Computed values

Task: estimate the r2SCAN meta-GGA result for La6CoO12 (R-3, #148) (remark: doubtful: the gap is so narrow that the bands may be inverted).
Answer: hole eff. mass (directional harmonic avg.) 3.345 m_e

Q: What does HSE06 hybrid DFT give for B6N2P2SbAs (P1, #1) (remark: doubtful)?
A: The hole eff. mass (directional harmonic avg.) is 0.443 m_e.

Task: estimate the r2SCAN+D3(BJ)-ATM result for BeHg2Zn2Te5 (R3m, #160).
Answer: hole eff. mass (directional harmonic avg.) 0.172 m_e

Task: estimate the r2SCAN meta-GGA result for KPd2H (Fd-3m, #227) (remark: doubtful).
Answer: hole eff. mass (directional harmonic avg.) 0.645 m_e

Task: estimate the DFT (PBEsol) result for Ta3NbN4O4 (Cm, #8) (remark: doubtful).
Answer: hole eff. mass (directional harmonic avg.) 1.091 m_e

Q: What does mBJ give for Sr2NF (R-3m, #166) (remark: doubtful)?
A: The hole eff. mass (directional harmonic avg.) is 4.481 m_e.

Q: What does r2SCAN meta-GGA give for In2GaAl2N5 (Cm, #8) (remark: doubtful)?
A: The hole eff. mass (directional harmonic avg.) is 0.467 m_e.

Q: What does DFT (PBEsol) give for Ca4As2ClBr (P2/m, #10)?
A: The hole eff. mass (directional harmonic avg.) is 0.558 m_e, the Hill-averaged shear modulus GH is 20.78 GPa, the polycrystalline Young's modulus (Hill) is 52.07 GPa, the Voigt-Reuss-Hill Poisson ratio ν_VRH is 0.253 and the vL (polycrystal) is 4.348 km/s.

Q: What does GLLB-SC give for TiSi3C4 (P3m1, #156)?
A: The hole eff. mass (directional harmonic avg.) is 0.819 m_e.

Task: estimate the r2SCAN meta-GGA result for BaZnH2O2At2 (Cm, #8).
Answer: hole eff. mass (directional harmonic avg.) 1.099 m_e

Task: estimate the rVV10 result for Sn2SiGeSe6 (P2_1, #4).
Answer: hole eff. mass (directional harmonic avg.) 1.058 m_e, Hill-averaged shear modulus GH 14.11 GPa, polycrystalline Young's modulus (Hill) 35.54 GPa, largest normal-mode wavenumber at the simulation cell's Brillouin-zone center 405.2 cm⁻¹, SnGeSe3–SnSiSe3 mixing energy (P21/c endmembers as reference) -0.014 meV/atom and Voigt-Reuss-Hill Poisson ratio ν_VRH 0.259

Task: estimate the LDA+SOC result for rock-salt NaBr.
Answer: hole eff. mass (directional harmonic avg.) 0.854 m_e

Q: What does DFT (PBEsol) give for KAgH2F4 (I422) (remark: doubtful)?
A: The hole eff. mass (directional harmonic avg.) is 3.499 m_e.

Task: estimate the r2SCAN meta-GGA result for CaMg3C4N8 (R-3m, #166).
Answer: hole eff. mass (directional harmonic avg.) 0.997 m_e, largest normal-mode wavenumber at the simulation cell's Brillouin-zone center 2155 cm⁻¹ and MgCN2–CaCN2 mixing energy (R-3m endmembers as reference) 24.91 meV/atom

Q: What does mBEEF give for LuNbO4 (P4/nbm, #125) (remark: doubtful)?
A: The hole eff. mass (directional harmonic avg.) is 1.972 m_e.

Task: estimate the DFT (PBEsol) result for BaSr2Pb3SeS5 (Cm, #8).
Answer: hole eff. mass (directional harmonic avg.) 0.352 m_e, Hill-averaged shear modulus GH 28.85 GPa, polycrystalline Young's modulus (Hill) 73.31 GPa, largest normal-mode wavenumber at the simulation cell's Brillouin-zone center 229.6 cm⁻¹, BaSr2Pb3S6–BaSr2Pb3Se6 mixing energy (C2/m endmembers as reference) 4.255 meV/atom and Voigt-Reuss-Hill Poisson ratio ν_VRH 0.270

Q: What does PBEsol+D3(BJ) give for HgBeZn2S2Se2 (P2, #3)?
A: The hole eff. mass (directional harmonic avg.) is 0.250 m_e.

Q: What does r2SCAN+rVV10 give for Sn5Pb3O12 (P1, #1) (remark: doubtful)?
A: The hole eff. mass (directional harmonic avg.) is 1.418 m_e.

Task: estimate the MGGAC result for AgZn2AlSe2S2 (Fmm2, #42).
Answer: hole eff. mass (directional harmonic avg.) 1.058 m_e

Task: estimate the DFT (PBEsol) result for Na2TlBiBr6 (R3).
Answer: hole eff. mass (directional harmonic avg.) 0.831 m_e, Hill-averaged shear modulus GH 4.97 GPa, polycrystalline Young's modulus (Hill) 13.53 GPa, second-order elastic constant C11 22.04 GPa, second-order elastic constant C12 13.84 GPa and second-order elastic constant C13 12.96 GPa

Task: estimate the HLE17 result for Ga5Sb3Se3 (Pmm2, #25).
Answer: hole eff. mass (directional harmonic avg.) 0.145 m_e

Task: estimate the r2SCAN meta-GGA result for CdAl4P4S (R3m, #160).
Answer: hole eff. mass (directional harmonic avg.) 0.443 m_e

Q: What does mTASK give for Cd2GeSe4 (I-42m, #121)?
A: The hole eff. mass (directional harmonic avg.) is 0.817 m_e.

Task: estimate the DFT (PBEsol) result for Na5LiTePo2 (Imm2, #44) (remark: doubtful).
Answer: hole eff. mass (directional harmonic avg.) 0.517 m_e